CH3CCHC(CH3)O adsorbed on Al-terminated θ-CuAl2(001) / rev-vdW-DF2 (remark: this method missed its lab check) / formation energy referenced to gas-phase CH4, H2O and H2: 3.40 eV
TiAl3 (I4/mmm), dissolved Ir, rich limits set by the pure elements or spontaneous vacancies, ignoring other compounds / RPBE on r2SCAN geometries (remark: the same calculation in r2SCAN missed its lab check; this route is in doubt) / activation energy for Al-vacancy-mediated diffusion at equilibrium under Ti-rich conditions, referenced to the most stable site: 2.79 eV / activation energy for Al-vacancy-mediated diffusion at equilibrium under Al-rich conditions, referenced to the most stable site: 4.32 eV
the reaction WO(OH)Cl2* → WO2Cl2* + H* on Si-terminated tetragonal WSi2(112) / harmonic transition-state theory on optB88-vdW//rev-vdW-DF2 (remark: the same calculation in rev-vdW-DF2 missed its lab check on barriers; the surface itself rearranges) / log10 of the forward rate coefficient in s⁻¹ at 200 °C: 7.1 / log10 of the forward rate coefficient in s⁻¹ at 300 °C: 8.2 / log10 of the forward rate coefficient in s⁻¹ at 400 °C: 9.0
wurtzite aluminium nitride, Cl on the N site (Cl_N), charge +1, spin 1/2, about Cs symmetry, nucleus: Cl with 4 Al at 2.28 to 2.46 Å, part of the defect, 2.46 Å from the atom with the most spin / r2SCAN on HSE06 geometries / ³⁵Cl quadrupole coupling constant: 4.97 MHz / ∫(ρ↑ − ρ↓) dV over the atom's Voronoi cell: 0.001 electrons
amorphous In-Ga mixed oxide with a molar In-to-Ga ratio of 1:5, O atom (neighbours Ga at 1.84 Å (which has 4 O), Ga at 1.85 Å (5 O), Ga at 1.95 Å (5 O)), melt-quench model no. 2, without defects / r2SCAN (remark: not checked against measurements; a learned potential made the glass) / initial-state O 1s core-level binding energy shift relative to the O average in the defect-free film: 0.33 eV
bixbyite indium sesquioxide, Ru on the In site (Ru_In), Wyckoff 8a site, 6-fold coordinated by O, mean neighbour distance 2.18 Å / HSE06 / d_min(Ru–O), q = +3: 1.95 Å / ruthenium displacement from the lattice site in the +3 charge state: 0.01 Å / d_min(Ru–O), q = +2: 1.97 Å / ruthenium displacement from the lattice site in the +2 charge state: 0.00 Å / d_min(Ru–O), q = +1: 2.02 Å / ruthenium displacement from the lattice site in the +1 charge state: 0.00 Å
Si(100) (2×1) reconstructed surface with every dimer atom capped by one Cl, reaction HfCl4 → HfCl4 (which only trades Cl with the surface, and is left with no bond to it), A = 1.18 nm² per cell / optB88-vdW//r2SCAN+rVV10 (remark: r2SCAN+rVV10 missed its lab check on barriers) / activation barrier from the adsorbed state: 0.81 eV / transition-state level, with the zero of energy at the separated reactants: 0.37 eV
gaseous InF2I, name: difluoroiodoindium / ωB97X-D3(BJ) / harmonic wavenumber of normal mode 1 of 6 in order of increasing frequency: 84 1/cm / harmonic wavenumber of normal mode 2 of 6 in order of increasing frequency: 121 1/cm / harmonic wavenumber of normal mode 3 of 6 in order of increasing frequency: 139 1/cm / harmonic wavenumber of normal mode 4 of 6 in order of increasing frequency: 238 1/cm / harmonic wavenumber of normal mode 5 of 6 in order of increasing frequency: 616 1/cm / harmonic wavenumber of normal mode 6 of 6 in order of increasing frequency: 620 1/cm
trisilylamine adsorbed on Ru(0001), with a quarter layer of O in hcp hollows (2×2), molecular adsorbate, areal density 0.99 nm⁻² / rev-vdW-DF2 (remark: at best metastable, as a reacted form is lower in r2SCAN+rVV10) / shortest bond length between an H atom of the adsorbate and an Ru atom of the surface: 1.86 Å
Sr replacing Pb at the 180° (100) DW in tetragonal-phase PbTiO3, a and b locked to those of SrTiO3, defect with q = 0 at (0, 0, 0) (non-polar parent cell, fractional), A_wall = 65 Å² per defect / r2SCAN+rVV10 (remark: not checked against measurements) / E_b to the domain wall (positive if attractive): 0.126 eV / unsigned energy difference of the defect between the two domains: 0.001 eV
wurtzite gallium mononitride (P6_3mc), defect pair of Al on the Ga site and the N self-interstitial (Al_Ga–N_i), charge +1, spin 1, about Cs symmetry, nucleus: Ga with 4 N at 1.92 to 1.95 Å, 5.44 Å from the atom with the most spin, mean of 2 alike / DD-PBE0 on HSE06 geometries (remark: the isotropic part lacks core polarization) / isotropic hf interaction constant a of ⁶⁹Ga: 7.10 MHz / dipolar hyperfine coupling T(⁶⁹Ga) (A∥ = A_iso + 2T): 0.93 MHz
amorphous In-Ga mixed oxide with a molar In-to-Ga ratio of 1:1, In atom (bonded to 4 O; 3.15 Å from the defect) at an O vacancy (charge 0; the missing O was bonded to 3 In and 1 Ga; nearest metals Ga at 1.7 Å, In at 2.0 Å, In at 2.5 Å, In at 2.7 Å and In at 3.2 Å) / r2SCAN (remark: such values missed their lab check, which had only other elements; a learned potential made the glass; it may ionize in a larger cell) / ¹¹⁵In quadrupolar coupling constant C_Q: 274 MHz / asymmetry parameter of the nuclear quadrupole interaction: 0.65
low-density a-InGaZnO4 (ρ = 5.24 g/cm³), Zn atom (bonded to 4 O; 3.49 Å from the defect) at an O vacancy holding one H (charge +1; as H on metal; the missing O was bonded to 1 In, 1 Ga and 1 Zn; nearest metals In at 2.1 Å, Zn at 2.4 Å, Ga at 3.3 Å, In at 3.5 Å and Zn at 3.7 Å) / LAK on r2SCAN geometries (remark: such values missed their lab check; a learned potential made the glass; includes a lasting rearrangement of the glass) / ⁶⁷Zn quadrupolar coupling constant C_Q: 24.2 MHz
free pair of neutral scandium and chromium atoms, lowest electronic state found, relative to the separated-atom limit / scalar-relativistic CCSD(T) (remark: not checked against measurements) / pair interaction energy at an interatomic distance of 0.6 Å: 534.2 eV / pair interaction energy at an interatomic distance of 0.7 Å: 288.5 eV / pair interaction energy at an interatomic distance of 0.8 Å: 166.1 eV / pair interaction energy at an interatomic distance of 0.9 Å: 101.8 eV / pair interaction energy at an interatomic distance of 1 Å: 62.15 eV / pair interaction energy at an interatomic distance of 1.1 Å: 38.16 eV
the Σ3 (77-5)/(-1 -1 11)[1-10] asymmetric tilt grain boundary in fcc Ag / RPBE (remark: the same calculation in r2SCAN missed its lab check; may depend on the cell's size) / grain boundary energy: 0.296 J m-2
bcc Ta(110) / C54 TiSi2(001) junction, bottom → top, 10:4 surface cells, max. strain 0.9%, θ = 4° between close-packed rows of successive crystals, axes a < b < c / RPBE (remark: the same calculation in r2SCAN missed its lab check; an idealized interface) / work of adhesion between lower tantalum and upper TiSi2: 3.63 J m-2